First-principles data

Calculations on an N atom (in C6H19HfN4; bonded to 2 C and Hf; one of 2 alike) of the adsorbed product of the step N-Hf(NEtMe)3* + N2H4 → N-Hf(NEtMe)2(NHNH2)* + HNEtMe (earlier: Hf(NEtMe)4 binds at N-H and loses NEtMe as HNEtMe) on (0001) surface of β-Si$_3$N$_4$ with NH$_2$ and NH coverages of 6.0 and 6.0 nm⁻² (coverage 0.67 per nm²) with PBEsol ΔSCF on r2SCAN+rVV10 geometries (remark: its lab check passed, but had no case like this; the product may have lower forms) yield a N 1s core-electron binding energy (CEBE) from the adsorbate-free substrate's vacuum level on a scale anchored to one measured line of 401.43 eV and a ΔE$_B$(N 1s) relative to the substrate line of 0.88 eV. Calculations on an N atom (in NH2; bonded to 2 H, and to O of the surface; accepting an H bond from O) of reacted NH (turned into NH2 (with H from the slab, on O)) on amorphous SiO$_2$ with a surface OH density of 4.1 nm⁻² (coverage 0.69 per nm²) with PBEsol ΔSCF on r2SCAN+rVV10 geometries (remark: its lab check passed, but had no case like this; one small patch, and a learned potential made the glass; the surface is metastable, as it has a lower form; other products may be lower) yield a N 1s core-electron binding energy (CEBE) from the adsorbate-free substrate's vacuum level on a scale anchored to one measured line of 407.01 eV.